{"formula": "SnGeTe2", "sg": "R3m", "case": "temperature: 600, bands: hse06, carriers: electrons, doping: 19", "xc": "phonons at Γ and the response to a field (r²SCAN)", "static dielectric constant ε_s (AMSET input)": 96.1, "effective phonon energy for polar optical scattering [meV]": 17}
{"formula": "trigonal Be4 Te5 Zn1", "sg": "P3m1", "xc": "r2SCAN", "bulk modulus K [GPa]": 57}
{"formula": "trigonal Ga6 Ge4 O15", "sg": "P3", "xc": "r2SCAN", "E_f [eV atom⁻¹]": -1.8}
{"formula": "orthorhombic Fe2 Ni1", "sg": "Cmcm", "xc": "r2SCAN", "percentage of the positive CTE contribution offset by negative-Grüneisen modes at room temperature (r2SCAN) [%]": 0.00, "fully quasi-harmonic mean linear thermal expansivity at room temperature computed with r2SCAN [ppm/K]": 10.1}
{"formula": "Li2Ba3Zr(PO4)4", "sg": "P-3", "xc": "PBEsol", "calculated smallest direct band-gap energy E_g,dir [eV]": 3.85}
{"formula": "tetragonal Re3 W5", "sg": "P-4m2", "xc": "anisotropic Eliashberg theory in r²SCAN", "T_c (anisotropic Eliashberg, r2SCAN) [K]": 13.5}
{"formula": "hexagonal Ca3 Mg6 Si3 Sn2", "sg": "P63/m", "xc": "r2SCAN", "magnetization M [μB per atom]": 0.0}
{"formula": "monoclinic Bi1 Ge1 O4", "sg": "P2/c", "xc": "r²SCAN+rVV10", "E_f [eV atom⁻¹]": -1.4}
{"formula": "trigonal Al3 In1 Sb4", "sg": "P3m1", "xc": "r²SCAN+rVV10", "volume [Å^3/atom]": 30}
{"formula": "cubic Ag3 Ga1 In8", "sg": "Pm-3m", "xc": "r2SCAN", "rigidity modulus [GPa]": 15, "Young's modulus of elasticity [GPa]": 40}
{"formula": "orthorhombic Al1 B12 Li1 Mg2 Y2", "sg": "Pnma", "xc": "r²SCAN, from the Fermi surface", "direction-averaged plasma frequency [eV]": 3.04}
{"formula": "orthorhombic Al1 N1", "sg": "Pmn21", "case": "(010) surface", "xc": "r2SCAN", "surface energy γ [J/m2]": 2.1}
{"formula": "rhombohedral B2 Cr1 O6 V1", "sg": "R-3", "xc": "r²SCAN+U", "maximum magnetic moment on an individual atom [μB]": 2.50, "magnetic polarization J [T]": 0.66, "ferromagnetic stabilization energy relative to the lowest competing magnetic order [meV per magnetic atom]": 7}
{"formula": "trigonal Be4 Ge4 Hf3 Sc1", "sg": "P-3m1", "xc": "PBEsol", "bulk modulus K [GPa]": 133}
{"formula": "triclinic B1 C2 F15 Se1", "sg": "P1", "case": "(102) surface", "xc": "r²SCAN+D4", "surface energy γ [J/m2]": 0.0}
{"formula": "triclinic Al14 H6 Mg1 N2 O30", "sg": "P-1", "xc": "HSE06", "calculated smallest direct band-gap energy E_g,dir [eV]": 2.63}
{"formula": "orthorhombic O24 P5 Rh6 V1", "sg": "Imm2", "xc": "r2SCAN", "rigidity modulus [GPa]": 69, "Young's modulus of elasticity [GPa]": 173}
{"formula": "orthorhombic N3 Na1", "sg": "Pnnm", "xc": "r2SCAN", "calculated smallest direct band-gap energy E_g,dir [eV]": 5.08}
{"formula": "monoclinic C1 N10 O6 Sc17", "sg": "C2/m", "xc": "r2SCAN", "Young's modulus of elasticity [GPa]": 371}
{"formula": "CuCoO2 delafossite", "case": "gap: HSE06, wavelength: 248, period: 100, width: 30, height: 150", "xc": "an index that was given by hand", "remark": "with an index that was given by hand", "wire-grid extinction ratio (ER) at λ = 248 nm [dB]": 52.3, "WGP transmittance at 248 nm [%]": 41, "refractive index n of the film at 248 nm": 2.82, "thin-film extinction coefficient (k) at λ = 248 nm": 1.53}
{"formula": "PrVO4", "sg": "I41/amd", "xc": "HSE06", "κ_ph at room temperature along the most thermally conductive direction, from the BTE at the HSE06 level [W/(m·K)]": 10.51}
{"formula": "monoclinic Ag4 Sn1", "sg": "P21/m", "xc": "r²SCAN+rVV10", "magnetization M [μB per atom]": 0.0}
{"formula": "BeSiP2", "sg": "I-42d", "xc": "r2SCAN", "phonon thermal conductivity κ_ph in the direction where it is highest, from the Boltzmann equation with r2SCAN at room temperature [W/(m·K)]": 131.02, "r2SCAN isotope effect P = (κ_pure − κ_nat)/κ_nat on the lattice thermal conductivity at room temperature [%]": 1.8}
{"formula": "LiIrSe2", "sg": "P-3m1", "xc": "r²SCAN+rVV10", "rigidity modulus [GPa]": 43, "Young's modulus of elasticity [GPa]": 108}